Calculated properties

With RPBE//r2SCAN+rVV10, we obtain for the removal of one surface atom as SiO(g) on 4H-SiC(000-1), with one H on each top C atom, after adsorbing 24.4 O per nm² (0.98 nm² cell) (remark: not checked against measurements; a rebuilt layer, which a real surface needn't reach; an upper bound; on the hexagonally stacked one of this polytype's two terraces) an energy of removal at the most favourable site found, using surface ligands where any are needed of 6.50 eV.